Simulation summary

DFT-PBEsol run on LiCsTeCl6 (P312) finished: electron effective mass = 1.74 electron masses